First-principles data

Calculations on cubic titanium(IV) pyrophosphate (Pa3̄) with r²SCAN yield a shear modulus of 58.0 GPa, a Young's modulus E of 152 GPa, a Poisson coefficient of 0.31, a density of 2.73 g cm⁻³, an inverse volume compressibility of 135 GPa and a universal anisotropy index A^U of 0.54. In experiments on TiP2O7 (cubic, Pa-3), the density is 3.106 g/cm³ (x-ray data).
With r²SCAN, we obtain for Mn₃Ni₃Sn₂ (R3m) a shear modulus of 38.0 GPa, a Young's modulus E of 104 GPa, a Poisson coefficient of 0.36, a density of 8.44 g cm⁻³, an inverse volume compressibility of 127 GPa and a universal anisotropy index A^U of 6.3.
Calculations on BaLa₅S₈ (I4̄) with r²SCAN yield a shear modulus of 30.8 GPa, a Young's modulus E of 80.5 GPa, a Poisson coefficient of 0.31, a density of 5.20 g cm⁻³, an inverse volume compressibility of 70.0 GPa and a universal anisotropy index A^U of 0.22.
With r²SCAN, we obtain for tetragonal CuO₄Rh₂ a shear modulus of 46.5 GPa, a Young's modulus E of 128 GPa, a Poisson coefficient of 0.38, a density of 7.27 g cm⁻³, an inverse volume compressibility of 163 GPa and a universal anisotropy index A^U of 0.70.
Calculations on KBeP3O9 (P212121) with r²SCAN yield a shear modulus of 29.2 GPa, a Young's modulus E of 69.0 GPa, a Poisson coefficient of 0.18, a density of 2.44 g cm⁻³, an inverse volume compressibility of 36.0 GPa and a universal anisotropy index A^U of 0.99.
With r2SCAN+rVV10, we obtain for AsS₂Te₃Y₆ (C2/m) a shear modulus of 46.6 GPa, a Young's modulus E of 117 GPa, a Poisson coefficient of 0.25, a density of 5.75 g cm⁻³, an inverse volume compressibility of 78.4 GPa and a universal anisotropy index A^U of 1.2.
With r²SCAN, we obtain for Ca₄In₂N (I4₁/amd) a shear modulus of 36.4 GPa, a Young's modulus E of 87.0 GPa, a Poisson coefficient of 0.20, a density of 3.86 g cm⁻³, an inverse volume compressibility of 47.6 GPa and a universal anisotropy index A^U of 0.23. When Ca4In2N (tetragonal) is measured, the density is 3.82 g/cm³ (X-ray density from lattice parameters).
Calculations on BPt₂Y (P6₂22) with r²SCAN yield a shear modulus of 54.8 GPa, a Young's modulus E of 149 GPa, a Poisson coefficient of 0.36, a density of 12.5 g cm⁻³, an inverse volume compressibility of 171 GPa and a universal anisotropy index A^U of 0.06.
Calculations on HfRhScZn (P4mm) with r²SCAN yield a shear modulus of 41.3 GPa, a Young's modulus E of 111 GPa, a Poisson coefficient of 0.34, a density of 9.26 g cm⁻³, an inverse volume compressibility of 117 GPa and a universal anisotropy index A^U of 2.3.
Calculations on Na2Mg2(C2O4)3·2H2O (P21/c) with r2SCAN+rVV10 yield a shear modulus of 16.0 GPa, a Young's modulus E of 41.4 GPa, a Poisson coefficient of 0.30, a density of 2.16 g cm⁻³, an inverse volume compressibility of 26.4 GPa and a universal anisotropy index A^U of 2.3.
With r²SCAN, we obtain for HfMgPt₂ (Fm3̄m) a shear modulus of 46.1 GPa, a Young's modulus E of 127 GPa, a Poisson coefficient of 0.38, a density of 14.5 g cm⁻³, an inverse volume compressibility of 171 GPa and a universal anisotropy index A^U of 1.6.
Calculations on Cu2FeGeS4 (Pmn21) with r²SCAN yield a shear modulus of 33.5 GPa, a Young's modulus E of 88.3 GPa, a Poisson coefficient of 0.32, a density of 4.31 g cm⁻³, an inverse volume compressibility of 80.9 GPa and a universal anisotropy index A^U of 0.31. When Cu2FeGeS4 (tetragonal, I-42m) is measured, the density is 4.26 g/cm³ (X-ray density).
Calculations on InRh₂Ta (P4/mmm) with r²SCAN yield a shear modulus of 77.2 GPa, a Young's modulus E of 205 GPa, a Poisson coefficient of 0.33, a density of 12.9 g cm⁻³, an inverse volume compressibility of 196 GPa and a universal anisotropy index A^U of 0.22.
Calculations on VCo6Ga5 (Cmmm) with r²SCAN yield a shear modulus of 92.8 GPa, a Young's modulus E of 238 GPa, a Poisson coefficient of 0.28, a density of 8.89 g cm⁻³, an inverse volume compressibility of 185 GPa and a universal anisotropy index A^U of 0.42.
Calculations on Hf₂P₂Pd (P6₃/mmc) with r²SCAN yield a shear modulus of 61.1 GPa, a Young's modulus E of 163 GPa, a Poisson coefficient of 0.34, a density of 10.3 g cm⁻³, an inverse volume compressibility of 164 GPa and a universal anisotropy index A^U of 0.66.
Calculations on PS₂SbY₄ (P2/m) with r²SCAN yield a shear modulus of 54.1 GPa, a Young's modulus E of 134 GPa, a Poisson coefficient of 0.23, a density of 5.00 g cm⁻³, an inverse volume compressibility of 83.6 GPa and a universal anisotropy index A^U of 0.69.
With r²SCAN, we obtain for GaGe₄Ru₅ (P4/mmm) a shear modulus of 66.0 GPa, a Young's modulus E of 181 GPa, a Poisson coefficient of 0.37, a density of 10.6 g cm⁻³, an inverse volume compressibility of 232 GPa and a universal anisotropy index A^U of 2.8.
Calculations on half-Heusler titanium cobalt antimonide (F4̄3m) with r²SCAN yield a shear modulus of 84.9 GPa, a Young's modulus E of 215 GPa, a Poisson coefficient of 0.27, a density of 7.57 g cm⁻³, an inverse volume compressibility of 154 GPa and a universal anisotropy index A^U of 0.11. When it is measured, the Young's modulus is 196 GPa (half-Heusler, polycrystal, spark plasma sintered, PEM).
With r²SCAN, we obtain for AgLa₂Mg₄Pt (Amm2) a shear modulus of 26.2 GPa, a Young's modulus E of 67.9 GPa, a Poisson coefficient of 0.29, a density of 5.77 g cm⁻³, an inverse volume compressibility of 54.6 GPa and a universal anisotropy index A^U of 1.0.
With r²SCAN, we obtain for ClO₄PrS (P2₁/c) a shear modulus of 29.8 GPa, a Young's modulus E of 77.1 GPa, a Poisson coefficient of 0.29, a density of 4.24 g cm⁻³, an inverse volume compressibility of 60.6 GPa and a universal anisotropy index A^U of 0.24.
With r²SCAN, we obtain for CoLaP (P6₃/mmc) a shear modulus of 46.0 GPa, a Young's modulus E of 121 GPa, a Poisson coefficient of 0.31, a density of 6.63 g cm⁻³, an inverse volume compressibility of 107 GPa and a universal anisotropy index A^U of 0.08.
Calculations on Al₂Au₄Ti₃ (P3̄m1) with r²SCAN yield a shear modulus of 30.8 GPa, a Young's modulus E of 86.1 GPa, a Poisson coefficient of 0.40, a density of 10.9 g cm⁻³, an inverse volume compressibility of 144 GPa and a universal anisotropy index A^U of 8.0.
With r2SCAN+U, we obtain for inverse weberite MnFeF₅·2H₂O a shear modulus of 29.0 GPa, a Young's modulus E of 74.3 GPa, a Poisson coefficient of 0.28, a density of 2.92 g cm⁻³, an inverse volume compressibility of 53.7 GPa and a universal anisotropy index A^U of 0.46.
With r²SCAN, we obtain for As₂CaCo₂ (I4/mmm) a shear modulus of 57.6 GPa, a Young's modulus E of 143 GPa, a Poisson coefficient of 0.24, a density of 6.31 g cm⁻³, an inverse volume compressibility of 89.9 GPa and a universal anisotropy index A^U of 0.39.
With r²SCAN, we obtain for CaLa2Ru (P21/m) a shear modulus of 11.2 GPa, a Young's modulus E of 29.4 GPa, a Poisson coefficient of 0.31, a density of 5.08 g cm⁻³, an inverse volume compressibility of 24.4 GPa and a universal anisotropy index A^U of 2.5.
With r²SCAN, we obtain for Y6P2TeSe3 (C2/m) a shear modulus of 48.5 GPa, a Young's modulus E of 121 GPa, a Poisson coefficient of 0.24, a density of 5.41 g cm⁻³, an inverse volume compressibility of 77.9 GPa and a universal anisotropy index A^U of 0.76.
With r²SCAN, we obtain for Lu₃O₂₄Y₁₃ (C2) a shear modulus of 67.6 GPa, a Young's modulus E of 176 GPa, a Poisson coefficient of 0.31, a density of 5.82 g cm⁻³, an inverse volume compressibility of 152 GPa and a universal anisotropy index A^U of 0.11.
With r2SCAN+rVV10, we obtain for C₆H₆N₄O₈ (P1̄) a shear modulus of 10.7 GPa, a Young's modulus E of 27.0 GPa, a Poisson coefficient of 0.26, a density of 2.11 g cm⁻³, an inverse volume compressibility of 18.1 GPa and a universal anisotropy index A^U of 0.94.
With r2SCAN+rVV10, we obtain for Hg₃STe₂ (Cmc2₁) a shear modulus of 12.8 GPa, a Young's modulus E of 35.3 GPa, a Poisson coefficient of 0.38, a density of 7.84 g cm⁻³, an inverse volume compressibility of 47.5 GPa and a universal anisotropy index A^U of 0.40.
Calculations on Sr4Rh3Zn (Pmm2) with r²SCAN yield a shear modulus of 19.2 GPa, a Young's modulus E of 49.9 GPa, a Poisson coefficient of 0.30, a density of 5.39 g cm⁻³, an inverse volume compressibility of 40.2 GPa and a universal anisotropy index A^U of 0.76.
Calculations on Ca₂O₆PtRh (C2/m) with r²SCAN yield a shear modulus of 79.1 GPa, a Young's modulus E of 206 GPa, a Poisson coefficient of 0.30, a density of 7.00 g cm⁻³, an inverse volume compressibility of 171 GPa and a universal anisotropy index A^U of 0.62.
Calculations on Ca₂In₈Pd (P4/mmm) with r²SCAN yield a shear modulus of 26.1 GPa, a Young's modulus E of 67.0 GPa, a Poisson coefficient of 0.28, a density of 6.83 g cm⁻³, an inverse volume compressibility of 51.4 GPa and a universal anisotropy index A^U of 0.07.